DFT results

Within BEEF-vdW on rev-vdW-DF2 geometries, an ordered monolayer of the alcohol C8H18O (R-OH → RO* + H*, R = octyl, H* on a surface anion) on unfunctionalized GaN(10-10) (2.43 molecules per nm², 2 per cell) (remark: not checked against measurements) is found to have an energy of reaction per attached molecule starting from the unfunctionalised substrate and the gas (negative if downhill) of -2.69 eV.

An ordered monolayer of the phosphonic acid C8H19O3P (R-PO(OH)2 → RPO3H* + H*, R = octyl, H* on a surface anion) on adsorbate-free monoclinic ZrO₂(001) surface (3.73 molecules per nm², 1 per cell) was studied in BEEF-vdW on rev-vdW-DF2 geometries (remark: not checked against measurements; the surface may rebuild to a lower form), where its energy of reaction per attached molecule starting from the unfunctionalised substrate and the gas (negative if downhill) equals -2.83 eV.

An ordered monolayer of the thiol C6H5F9S (R-SH → RS* + ½ H2, R = 1H,1H,2H,2H-perfluorohexyl) on adsorbate-free Au(111) surface (3.43 molecules per nm², 1 per cell) was studied in optB88-vdW on rev-vdW-DF2 geometries (remark: not checked against measurements; without the metal adatoms that real thiolates bind; without the herringbone reconstruction), where its energy of reaction per attached molecule starting from the unfunctionalised substrate and the gas (negative if downhill) equals -1.25 eV.

Within optB88-vdW on rev-vdW-DF2 geometries, an ordered monolayer of the carboxylic acid C8H8O2 (R-COOH → RCOO* + ½ H2, R = benzyl) on adsorbate-free Cu(100) surface (4.51 molecules per nm², 2 per cell) (remark: not checked against measurements) is found to have an energy of reaction per attached molecule starting from the unfunctionalised substrate and the gas (negative if downhill) of -1.61 eV.

An ordered monolayer of the amine C4H11N (R-NH2 → RNH2*, R = butyl) on unfunctionalized RuO₂(110) (5.1 molecules per nm², 2 per cell) was studied in r²SCAN+rVV10 on rev-vdW-DF2 geometries (remark: not checked against measurements; r2SCAN+rVV10's magnetism here may be an artefact; without spin, though the layer may be magnetic), where its energy of reaction per attached molecule starting from the unfunctionalised substrate and the gas (negative if downhill) equals -1.81 eV.

An ordered monolayer of the amine C8H19N (R-NH2 → RNH2*, R = octyl) on unfunctionalized RuAl(110) (3.19 molecules per nm², 2 per cell) was studied in rev-vdW-DF2 (remark: not checked against measurements; r2SCAN+rVV10's magnetism here may be an artefact), where its energy of reaction per attached molecule starting from the unfunctionalised substrate and the gas (negative if downhill) equals -1.71 eV, its reaction energy per unit area relative to the uncoated surface and gas-phase molecules (negative = favorable) equals -5.5 eV/nm² and its φ (uncoated substrate) equals 4.96 eV.

An ordered monolayer of the carboxylic acid C12H22O2 (R-COOH → RCOO* + H*, R = undec-10-enyl, H* on a surface anion) on bare AlN(10-10) (3.24 molecules per nm², 1 per cell) was studied in optB88-vdW on rev-vdW-DF2 geometries (remark: not checked against measurements), where its energy of reaction per attached molecule starting from the unfunctionalised substrate and the gas (negative if downhill) equals -5.78 eV.

An ordered monolayer of the carboxylic acid C8H8O2 (R-COOH → RCOO* + ½ H2, R = benzyl) on adsorbate-free Mo(110) surface (3.58 molecules per nm², 1 per cell) was studied in rev-vdW-DF2 (remark: not checked against measurements; a carboxylate has bent over, and binds through its carbon too), where its energy of reaction per attached molecule starting from the unfunctionalised substrate and the gas (negative if downhill) equals -2.70 eV and its reaction energy per unit area relative to the uncoated surface and gas-phase molecules (negative = favorable) equals -9.7 eV/nm².

An ordered monolayer of the alcohol C4H10O (R-OH → RO* + ½ H2, R = butyl) on adsorbate-free Al(111) surface (4.15 molecules per nm², 2 per cell) was studied in rev-vdW-DF2 (remark: not checked against measurements; a thicker slab binds a little more weakly), where its energy of reaction per attached molecule starting from the unfunctionalised substrate and the gas (negative if downhill) equals -1.37 eV and its reaction energy per unit area relative to the uncoated surface and gas-phase molecules (negative = favorable) equals -5.7 eV/nm².

Within rev-vdW-DF2, an ordered monolayer of the phosphonic acid C6H7O3P (R-PO(OH)2 → RPO3* + H2, R = phenyl) on adsorbate-free Ta(110) surface (3.72 molecules per nm², 2 per cell) (remark: not checked against measurements) is found to have an energy of reaction per attached molecule starting from the unfunctionalised substrate and the gas (negative if downhill) of -4.37 eV, a reaction energy per unit area relative to the uncoated surface and gas-phase molecules (negative = favorable) of -16.3 eV/nm² and a φ (uncoated substrate) of 4.99 eV.

An ordered monolayer of the alkyne C14H26 (R-C≡CH → RCC* + ½ H2, R = dodecyl) on bare Ni(111) (3.85 molecules per nm², 1 per cell) was studied in optB88-vdW on rev-vdW-DF2 geometries (remark: not checked against measurements), where its energy of reaction per attached molecule starting from the unfunctionalised substrate and the gas (negative if downhill) equals -3.09 eV.

Within optB88-vdW on rev-vdW-DF2 geometries, an ordered monolayer of the phosphonic acid C11H25O4P (R-PO(OH)2 → RPO3H* + ½ H2, R = 11-hydroxyundecyl) on adsorbate-free Rh(111) surface (4.02 molecules per nm², 1 per cell) (remark: not checked against measurements) is found to have an energy of reaction per attached molecule starting from the unfunctionalised substrate and the gas (negative if downhill) of -2.94 eV.

An ordered monolayer of the thiol C11H22S (R-SH → RS* + H*, R = undec-10-enyl, H* on a surface anion) on bare wurtzite ZnO(10-10) (2.98 molecules per nm², 1 per cell) was studied in rev-vdW-DF2 (remark: not checked against measurements), where its energy of reaction per attached molecule starting from the unfunctionalised substrate and the gas (negative if downhill) equals -2.69 eV and its reaction energy per unit area relative to the uncoated surface and gas-phase molecules (negative = favorable) equals -8.0 eV/nm².

An ordered monolayer of the carboxylic acid C7HF5O2 (R-COOH → RCOO* + ½ H2, R = pentafluorophenyl) on adsorbate-free Ir(111) surface (2.62 molecules per nm², 1 per cell) was studied in r²SCAN+rVV10 on rev-vdW-DF2 geometries (remark: not checked against measurements; a thicker slab probably binds a little more strongly), where its energy of reaction per attached molecule starting from the unfunctionalised substrate and the gas (negative if downhill) equals -1.35 eV.

Within r²SCAN+rVV10 on rev-vdW-DF2 geometries, an ordered monolayer of the phosphonic acid C18H39O3P (R-PO(OH)2 → RPO3H* + ½ H2, R = octadecyl) on bare Pd(111) (5.09 molecules per nm², 1 per cell) (remark: not checked against measurements; r2SCAN+rVV10's magnetism here may be an artefact) is found to have an energy of reaction per attached molecule starting from the unfunctionalised substrate and the gas (negative if downhill) of -2.49 eV and a φ (uncoated substrate) of 5.34 eV.

Within r²SCAN+rVV10 on rev-vdW-DF2 geometries, an ordered monolayer of the carboxylic acid C9H18O2 (R-COOH → RCOO* + ½ H2, R = octyl) on uncoated θ-TaN(0001) whose outermost layer is Ta (5.38 molecules per nm², 2 per cell) (remark: not checked against measurements; the uncoated surface has a lower, rebuilt form; a carboxylate has bent over, and binds through its carbon too) is found to have an energy of reaction per attached molecule starting from the unfunctionalised substrate and the gas (negative if downhill) of -3.51 eV.

Within r²SCAN+rVV10 on rev-vdW-DF2 geometries, an ordered monolayer of the alcohol C10H5F17O (R-OH → RO* + H*, R = 1H,1H,2H,2H-perfluorodecyl, H* on a surface anion) on bare rutile SnO2(110) (2.33 molecules per nm², 1 per cell) (remark: not checked against measurements; sensitive to the slab's thickness) is found to have an energy of reaction per attached molecule starting from the unfunctionalised substrate and the gas (negative if downhill) of -2.79 eV.

Within BEEF-vdW on rev-vdW-DF2 geometries, an ordered monolayer of the phosphonic acid C18H39O3P (R-PO(OH)2 → RPO3H* + H*, R = octadecyl, H* on a surface anion) on bare α-Al2O3(1-102) (2.74 molecules per nm², 2 per cell) (remark: not checked against measurements; protons moved, so the layer isn't quite the equation's product) is found to have an energy of reaction per attached molecule starting from the unfunctionalised substrate and the gas (negative if downhill) of -4.68 eV.

Within optB88-vdW on rev-vdW-DF2 geometries, an ordered monolayer of the phosphonic acid C12H24F3O3P (R-PO(OH)2 → RPO3H* + ½ H2, R = 12,12,12-trifluorododecyl) on adsorbate-free Ag(111) surface (3.97 molecules per nm², 2 per cell) (remark: not checked against measurements) is found to have an energy of reaction per attached molecule starting from the unfunctionalised substrate and the gas (negative if downhill) of -2.68 eV.

An ordered monolayer of the phosphonic acid C6H6F9O3P (R-PO(OH)2 → RPO3H* + H*, R = 1H,1H,2H,2H-perfluorohexyl, H* on a surface anion) on adsorbate-free monoclinic HfO₂(001) surface (3.79 molecules per nm², 1 per cell) was studied in BEEF-vdW on rev-vdW-DF2 geometries (remark: not checked against measurements; the surface may rebuild to a lower form), where its energy of reaction per attached molecule starting from the unfunctionalised substrate and the gas (negative if downhill) equals -3.16 eV.

An ordered monolayer of the phosphonic acid C6H6F9O3P (R-PO(OH)2 → RPO3H* + ½ H2, R = 1H,1H,2H,2H-perfluorohexyl) on bare Co(0001) (3.81 molecules per nm², 2 per cell) was studied in rev-vdW-DF2 (remark: not checked against measurements), where its energy of reaction per attached molecule starting from the unfunctionalised substrate and the gas (negative if downhill) equals -2.13 eV, its reaction energy per unit area relative to the uncoated surface and gas-phase molecules (negative = favorable) equals -8.1 eV/nm² and its φ (uncoated substrate) equals 5.23 eV.

Within BEEF-vdW on rev-vdW-DF2 geometries, an ordered monolayer of the carboxylic acid C7H6O2 (R-COOH → RCOO* + ½ H2, R = phenyl) on unfunctionalized ZrN(100) (4.77 molecules per nm², 2 per cell) (remark: not checked against measurements) is found to have an energy of reaction per attached molecule starting from the unfunctionalised substrate and the gas (negative if downhill) of -3.08 eV and a φ (uncoated substrate) of 2.71 eV.

An ordered monolayer of the amine C6H7N (R-NH2 → RNH2*, R = phenyl) on bare tetragonal SrTiO3(001), SrO-ended (4.95 molecules per nm², 3 per cell) was studied in optB88-vdW on rev-vdW-DF2 geometries (remark: not checked against measurements; protons moved, so the layer isn't quite the equation's product), where its energy of reaction per attached molecule starting from the unfunctionalised substrate and the gas (negative if downhill) equals -1.21 eV.

Within optB88-vdW on rev-vdW-DF2 geometries, an ordered monolayer of the thiol C18H38S (R-SH → RS* + ½ H2, R = octadecyl) on unfunctionalized TiC(100) (5.36 molecules per nm², 1 per cell) (remark: not checked against measurements) is found to have an energy of reaction per attached molecule starting from the unfunctionalised substrate and the gas (negative if downhill) of -2.67 eV.

Within r²SCAN+rVV10 on rev-vdW-DF2 geometries, an ordered monolayer of the aminosilane C6H17NSi (O-H* + R-SiMe2(NMe2) → O-SiMe2R* + HNMe2, R = ethyl) on 4H-SiC(0001), with one OH on each top Si atom (2.04 molecules per nm², 1 per cell) (remark: not checked against measurements; on the hexagonally stacked one of this polytype's two terraces) is found to have an energy of reaction per attached molecule starting from the unfunctionalised substrate and the gas (negative if downhill) of -0.57 eV.

An ordered monolayer of the phosphonic acid C8H19O3P (R-PO(OH)2 → RPO3H* + H*, R = octyl, H* on a surface anion) on uncovered (0001) surface of the hexagonal phase of La₂O₃ (4.99 molecules per nm², 2 per cell) was studied in r²SCAN+rVV10 on rev-vdW-DF2 geometries (remark: not checked against measurements; protons moved, so the layer isn't quite the equation's product; includes a rearrangement of the surface), where its energy of reaction per attached molecule starting from the unfunctionalised substrate and the gas (negative if downhill) equals -3.37 eV.

An ordered monolayer of the carboxylic acid C8H8O2 (R-COOH → RCOO* + H*, R = benzyl, H* on a surface anion) on clean rutile TiO₂ (110) surface (5.23 molecules per nm², 2 per cell) was studied in r²SCAN+rVV10 on rev-vdW-DF2 geometries (remark: not checked against measurements; sensitive to the slab's thickness; not every molecule is bonded to the surface; protons moved, so the layer isn't quite the equation's product), where its energy of reaction per attached molecule starting from the unfunctionalised substrate and the gas (negative if downhill) equals -1.74 eV.